FeF$_2$ (space group P4$_2$/mnm, No. 136)
functional: HSE06
remark: doubtful: the step to a band edge, which was taken from another method's bands, may not hold here
calculated band gap: 3.7 eV

ordered MgMn$_2$S$_{2.5}$Se$_{0.5}$ (space group P3m1, No. 156)
functional: PBE
V/N: 23 Å³/atom